Calculated properties

When an adlayer of CH on Si-terminated PtSi(011) (axes b < a < c) (1.58 nm² cell) is calculated with RPBE//rev-vdW-DF2 (remark: not checked against measurements; the surface itself rearranges; the thin slab's top layer has slid), the mean formation energy per adsorbate at 10.8 per nm², against CH$_{4}$(g) and H$_{2}$(g) is 2.43 eV.
When the Ni/Si-terminated NiSi(010) surface with an adsorbed SiF layer (lattice constants b < a < c) (in-plane cell area 1.16 nm²) is calculated with rev-vdW-DF2 (remark: not checked against measurements; the surface itself rearranges; at best metastable in rev-vdW-DF2; a forced packing, past saturation), the mean formation energy per adsorbate at 13.9 per nm², referenced to HF(g), SiH$_{4}$(g) and H$_{2}$(g) is -1.19 eV.
We ran rev-vdW-DF2 on an adlayer of Cp on Si-terminated CoSi2(111) (1.49 nm² cell) (remark: not checked against measurements; the thin slab's top layer has slid) and found that its mean formation energy per adsorbate at 3.4 per nm², against CH$_{4}$(g) and H$_{2}$(g) is 5.57 eV.
We ran r²SCAN+rVV10//rev-vdW-DF2 on CH$_{3}$O adsorbed on Ru(10-15) (in-plane cell area 1.35 nm²) (remark: at best metastable in rev-vdW-DF2; a forced packing, past saturation) and found that its mean formation energy per adsorbate at 12.6 per nm², referenced to CH$_{4}$(g), H$_{2}$O(g) and H$_{2}$(g) is 1.23 eV.